DFT results

[DFT-r2SCAN] ordered In₀.₈Ga₀.₂Te (C2/m, monoclinic), (100)-oriented surface, 6.2 Å thin film (remark: doubtful): N(E) within ~0.2 eV of EF = 0.170 states/eV per atom
[DFT-PBE] indium tantalum vanadium oxide In₂TaVO₈ (Amm2, orthorhombic) (remark: doubtful): electron band mass = 2.25 mₑ
[DFT-PBEsol] SnSSe (R3m, rhombohedral), neutral S antisite on the Sn site (site 1 of 2), simulation box of 24 atoms: mean outward displacement of first-shell atoms from the defect site = -0.098 angstrom, largest displacement of a host atom = 0.153 angstrom
[DFT-HSE06] aluminum lead tantalum oxide AlPb₂TaO₆ (Pmm2, orthorhombic), neutral missing O atom (site 4 of 5), simulation box of 40 atoms: calculated maximum bandgap in the neighbourhood of the Fermi energy = 1.541 eV, calculated ε(lowest unoccupied) − ε(highest occupied) = 0.660 eV